Calculated properties

MnCuAl2 (space group #139) / r2SCAN / mass per unit volume 5.33 g/cm3 / signed distance to the hull of all other phases (positive above) 67 meV atom⁻¹ / cohesive energy 3.79 eV per atom / D(EF) 0.44 per eV per atom
YAgTe2 (space group #227) / r2SCAN / mass per unit volume 6.39 g/cm3 / signed distance to the hull of all other phases (positive above) 69 meV atom⁻¹ / cohesive energy 3.91 eV per atom; vs measured: YAgTe2 (trigonal, CuScS2 type, P3m1): density = 6.6 g/cm³ (X-ray)
TaW2C3 (space group #194) / r2SCAN / mass per unit volume 15.13 g/cm3 / signed distance to the hull of all other phases (positive above) 212 meV atom⁻¹ / cohesive energy 7.92 eV per atom / D(EF) 0.26 per eV per atom
TlAu3I4 (space group #2) / r2SCAN+rVV10 / mass per unit volume 8.00 g/cm3 / cohesive energy 2.63 eV per atom
Mg2Co2O(OH)7 (space group #1) / r2SCAN / mass per unit volume 3.44 g/cm3 / signed distance to the hull of all other phases (positive above) 39 meV atom⁻¹ / cohesive energy 4.24 eV per atom
thiophosphoryl fluoride (PSF3) (space group #14) / r2SCAN+D3 / mass per unit volume 2.21 g/cm3
Ca2ThI6 (space group #164) / r2SCAN+rVV10 / mass per unit volume 5.15 g/cm3 / signed distance to the hull of all other phases (positive above) 32 meV atom⁻¹ / cohesive energy 3.78 eV per atom
CsRb2KCl4 (space group #139) / r2SCAN+rVV10 / mass per unit volume 3.35 g/cm3 / signed distance to the hull of all other phases (positive above) 30 meV atom⁻¹ / cohesive energy 3.34 eV per atom